Computed values

Q: What does PBEsol+DMFT give for the (010) surface of BaPd2SnSb in P21/m (4.7 Å film)?
A: The largest lasting moment of a d shell in the paramagnet is 0.020 μB, the largest instantaneous moment of a d shell is 0.650 μB and the mass enhancement of the quasiparticles is 1.009.

Task: estimate the PBEsol+DMFT result for P_Mn^{0} in ZrMnFeP2 in I-4m2 (periodic cell with 25 atoms).
Answer: largest lasting moment of a d shell in the paramagnet 0.168 μB and largest instantaneous moment of a d shell 1.789 μB

Q: What does PBEsol+DMFT give for N_O (site 1 of 4) in CuZnP2O7 in C2 (1 out of 28)?
A: The largest lasting moment of a d shell in the paramagnet is 0.968 μB and the largest instantaneous moment of a d shell is 0.987 μB.

Task: estimate the PBEsol+DMFT result for ZrV15C8S8 in P3m1.
Answer: largest lasting moment of a d shell in the paramagnet 0.261 μB and largest instantaneous moment of a d shell 1.819 μB

Task: estimate the PBEsol+DMFT result for LaCoSb2 in P4/nmm.
Answer: largest lasting moment of a d shell in the paramagnet 0.696 μB, largest instantaneous moment of a d shell 1.512 μB and mass enhancement of the quasiparticles 2.174

Q: What does PBEsol+DMFT give for In_Ga in Mn2Zn5Ga in Pbam (1 out of 4)?
A: The largest lasting moment of a d shell in the paramagnet is 2.346 μB and the largest instantaneous moment of a d shell is 2.788 μB.

Q: What does PBEsol+DMFT give for Al_Zn in Zr2CoZn in P4/mmm (1 out of 8)?
A: The largest lasting moment of a d shell in the paramagnet is 0.574 μB and the largest instantaneous moment of a d shell is 1.536 μB.

Task: estimate the PBEsol+DMFT result for V_Pb^{0} in Pb2HfRuO6 in I4/m (periodic cell with 30 atoms).
Answer: largest lasting moment of a d shell in the paramagnet 2.387 μB and largest instantaneous moment of a d shell 2.694 μB

Q: What does PBEsol+DMFT give for beta-Cu3V2O8 (remark: not the ground state)?
A: The largest lasting moment of a d shell in the paramagnet is 0.877 μB and the largest instantaneous moment of a d shell is 0.964 μB.

Task: estimate the PBEsol+DMFT result for As_Se (site 1 of 4) in VSe2 in P-6m2 (1 out of 24).
Answer: largest lasting moment of a d shell in the paramagnet 0.703 μB and largest instantaneous moment of a d shell 1.942 μB

Task: estimate the PBEsol+DMFT result for IrCo5Al2 in Amm2.
Answer: largest lasting moment of a d shell in the paramagnet 0.690 μB and largest instantaneous moment of a d shell 1.559 μB

Task: estimate the PBEsol+DMFT result for Ni_Ge in Cu2ZnGeTe4 in I-42m (1 out of 4).
Answer: largest lasting moment of a d shell in the paramagnet 0.248 μB and largest instantaneous moment of a d shell 0.979 μB

Q: What does PBEsol+DMFT give for a neutral Te-on-Nb antisite in ZrNbTe4 in P-3m1 (24-atom cell)?
A: The largest lasting moment of a d shell in the paramagnet is 0.475 μB and the largest instantaneous moment of a d shell is 1.820 μB.

Task: estimate the PBEsol+DMFT result for Ge_Ga (site 1 of 2) in FeIr4ZnGa2 in P4/mmm (1 out of 8).
Answer: largest lasting moment of a d shell in the paramagnet 2.885 μB and largest instantaneous moment of a d shell 3.029 μB

Q: What does PBEsol+DMFT give for ilmenite-type MgTiO3?
A: The largest lasting moment of a d shell in the paramagnet is 0.040 μB and the largest instantaneous moment of a d shell is 1.169 μB.

Q: What does PBEsol+DMFT give for Hf2CrB6 in P6/mmm?
A: The largest lasting moment of a d shell in the paramagnet is 1.366 μB, the largest instantaneous moment of a d shell is 2.317 μB and the mass enhancement of the quasiparticles is 2.799.

Q: What does PBEsol+DMFT give for F_O (site 2 of 6) in LaTiNbO6 in C2 (1 out of 24)?
A: The largest lasting moment of a d shell in the paramagnet is 0.719 μB and the largest instantaneous moment of a d shell is 1.328 μB.

Q: What does PBEsol+DMFT give for Nb_Zn in chalcopyrite ZnSiAs2 (Nb doping level: 10%)?
A: The largest lasting moment of a d shell in the paramagnet is 1.180 μB and the largest instantaneous moment of a d shell is 1.901 μB.

Task: estimate the PBEsol+DMFT result for a neutral Ta vacancy (site 3 of 3) in Ta5Cr in Cmmm (24-atom cell).
Answer: largest lasting moment of a d shell in the paramagnet 0.453 μB and largest instantaneous moment of a d shell 2.026 μB

Q: What does PBEsol+DMFT give for Sn substituting for Al in Sr3NiAl3Ge2 in P-62m (16.7% Sn)?
A: The largest lasting moment of a d shell in the paramagnet is 0.050 μB and the largest instantaneous moment of a d shell is 0.976 μB.

Task: estimate the PBEsol+DMFT result for Zr substituting for W (site 1 of 3) in Nb2W5C2N5 in P-6m2 (20% Zr).
Answer: largest lasting moment of a d shell in the paramagnet 0.044 μB and largest instantaneous moment of a d shell 1.573 μB

Q: What does PBEsol+DMFT give for Ag substituting for Ni in NiAl2O4 in I41/amd (1 in 4)?
A: The largest lasting moment of a d shell in the paramagnet is 1.937 μB and the largest instantaneous moment of a d shell is 1.956 μB.

Q: What does PBEsol+DMFT give for LuCu2O4 in I41/a?
A: The largest lasting moment of a d shell in the paramagnet is 0.328 μB and the largest instantaneous moment of a d shell is 0.862 μB.

Q: What does PBEsol+DMFT give for Mo_Pb in B1 PbS (1 out of 16)?
A: The largest lasting moment of a d shell in the paramagnet is 2.932 μB and the largest instantaneous moment of a d shell is 3.145 μB.

Task: estimate the PBEsol+DMFT result for As_Pt in Cu3Au-type PtNi3 (1 out of 8).
Answer: largest lasting moment of a d shell in the paramagnet 0.298 μB and largest instantaneous moment of a d shell 1.052 μB

Q: What does PBEsol+DMFT give for Fe substituting for Co (site 1 of 4) in V2MnCo9 in P4/mmm (11.1% Fe)?
A: The largest lasting moment of a d shell in the paramagnet is 1.375 μB and the largest instantaneous moment of a d shell is 2.423 μB.

Q: What does PBEsol+DMFT give for SrCaIr3Rh in R3m?
A: The largest lasting moment of a d shell in the paramagnet is 0.086 μB, the largest instantaneous moment of a d shell is 1.163 μB and the mass enhancement of the quasiparticles is 1.039.

Task: estimate the PBEsol+DMFT result for WVS3Te in P3m1.
Answer: largest lasting moment of a d shell in the paramagnet 0.672 μB and largest instantaneous moment of a d shell 1.919 μB

Q: What does PBEsol+DMFT give for Ga_Sc^{0} in ScV2Ga4 in I4/mmm (periodic cell with 28 atoms)?
A: The largest lasting moment of a d shell in the paramagnet is 0.395 μB and the largest instantaneous moment of a d shell is 1.947 μB.

Task: estimate the PBEsol+DMFT result for Cu substituting for Fe in LaCrFeP2 in I-4m2 (1 in 5).
Answer: largest lasting moment of a d shell in the paramagnet 1.598 μB and largest instantaneous moment of a d shell 2.497 μB

Task: estimate the PBEsol+DMFT result for NiAlO4 in Pmmm.
Answer: largest lasting moment of a d shell in the paramagnet 0.078 μB, largest instantaneous moment of a d shell 1.218 μB and mass enhancement of the quasiparticles 1.046

Q: What does PBEsol+DMFT give for a slab cut parallel to the (11-20) plane of TiAgIn (approximately 9 Å thick, with Hg on the outermost Ag sites)?
A: The largest lasting moment of a d shell in the paramagnet is 0.516 μB, the largest instantaneous moment of a d shell is 1.773 μB and the mass enhancement of the quasiparticles is 1.394.